{"formula": "gas-phase oxidative addition of H2O to Pt(CH2CHCH2)2 to form PtH(CH2CHCH2)2(OH)", "xc": "transition-state theory with Eckart tunneling on PW6B95-D3(BJ)//ωB97X-D3(BJ)", "remark": "the same calculation in ωB97M-V missed its lab check on rates; part of the path wasn't followed, so the barrier may be higher; may be far slower at low pressure", "log10(k∞/cm³ molecule⁻¹ s⁻¹) at 100 °C": -40.7, "log10(k∞/cm³ molecule⁻¹ s⁻¹) at 200 °C": -34.8, "log10(k∞/cm³ molecule⁻¹ s⁻¹) at 300 °C": -30.8, "log10(k∞/cm³ molecule⁻¹ s⁻¹) at 400 °C": -28.1}